{"compound": "ordered Cd₀.₄Zn₀.₆Se", "space_group": "No. 119", "system": "ε_biax = +1.2% in the (001) plane", "method": "r2SCAN+D3(BJ)", "CBM effective mass [m0]": 0.11}
{"compound": "BaP₂O₄H₄", "space_group": "No. 68", "system": "+0.5% uniaxial deformation along [001]", "method": "BLYP+D3(BJ)", "remark": "doubtful: it relaxed to a cell whose proportions differ from the given one's by over 8%", "CBM effective mass [m0]": 0.58}